First-principles data

## amorphous gallium-zinc oxide (2:1 Ga:Zn), Ga atom (with a share of the trapped electrons; neighbours O at 1.87, 1.89 and 1.94 Å; nearest metal Ga at 2.67 Å; 1.43 Å from the defect) at an O vacancy (charge 0; the missing O was bonded to 2 Ga and 1 Zn; nearest metals Ga at 1.4 Å, Ga at 1.7 Å, Zn at 2.1 Å, Ga at 3.5 Å and Ga at 3.8 Å)
LAK ΔSCF on r2SCAN geometries results
remark: not checked against measurements; a learned potential made the glass
Ga 2p core-level shift (CLS) from the mean Ga binding energy in the pristine film: -0.34 eV

## amorphous gallium-zinc oxide (5:1 Ga:Zn), Ga atom (neighbours O at 1.87, 1.94, 1.95 and 1.97 Å; H at 1.74 Å; nearest metal Ga at 2.94 Å; 1.74 Å from the defect) at an O vacancy holding one H (charge +1; as H on metal; the missing O was bonded to 3 Ga; nearest metals Ga at 1.8 Å, Ga at 1.8 Å, Ga at 2.0 Å, Zn at 2.9 Å and Ga at 3.0 Å)
r2SCAN ΔSCF results
remark: not checked against measurements; a learned potential made the glass; without the cell's charged background, about 0.2 eV higher per unit of positive charge
Ga 2p core-level shift (CLS) from the mean Ga binding energy in the pristine film: 0.08 eV